Calculated properties

Compound	Space group	System	Theory	Result	experimental value
LiNbO3-type ZnSnO3	R3c	-	r²SCAN	heat of formation -1.74 eV atom⁻¹	-
CsBiF4	R-3m	at 1.5 GPa	HSE06@PBE	calculated bandgap energy 6.09 eV	-
Cd2SeTe	P-4m2	-	revPBE	energy relative to the R3m phase -3.33 meV per atom	-
Ni3Pd3FeMn	Pmmm	ε_[010] = +2.4%, uniaxial	PBEsol	volume per atom 12.6 Å^3/atom	-
MoHfO5	I4mm	-	PBE	calculated bandgap energy 1.00 eV	-
orthorhombic CaTiO3	Pnma	-	AM05	calculated bandgap energy 2.41 eV	band gap 3.5 eV (perovskite, approximate)
Zr2PbBaO6	Pmm2	-	PBEsol	volume per atom 14.6 Å^3/atom	-
ordered ZnS0.5Se0.5	P3m1	ε_[0001] = -2.25%, uniaxial	PBEsol	lattice parameter along the a axis 3.904 Å; unit-cell parameter c 6.236 Å; density ρ 4.878 g/cm³; mean NN distance 2.340 Å; shortest Se–neighbor distance in the first coordination shell 2.406 Å; d_max from Se to its first coordination shell 2.425 Å	-